Calculated properties

Task: estimate the DD-r²SCAN result for Mg_Hf in monoclinic hafnia (P21/c) (overall spin moment 0 μB when the defect charge is 0, 1 μB when it is -1) (remark: one charge is never the lowest (negative U); the carrier changes its orbital on the way; one vibration describes it poorly; the host also self-traps holes; such barriers missed their lab check, and real ones can be far lower).
Answer: classical capture barrier from the configuration-coordinate curves (hole capture at charge -1) 0.58 eV

Task: estimate the DFT-r2SCAN result for interstitial N in beta-Si3N4 (P63/m) (net spin 1 μB at charge 0 and 0 μB at charge -1, in a metastable form at charge -1) (remark: such barriers missed their lab check, and real ones can be far lower).
Answer: classical capture barrier from the configuration-coordinate curves (electron capture at charge 0) 1.05 eV, Marcus capture barrier (electron capture at charge 0) 0.87 eV and Marcus capture barrier (hole capture at charge -1) 0.43 eV